Calculated properties

K2Ag2SiTe4 (P2/c); DFT-HSE06; theoretical least direct gap 2.03 eV